Computed values

Ba2ZrTaO6 (Fm-3m)
functional: MACE-MPA-0 (machine-learned potential)
remark: doubtful: the cell and its end members may not have kept one structure
alloy formation enthalpy from the Pm-3m parent compounds BaZrO3 and BaTaO3: -6.159 meV per atom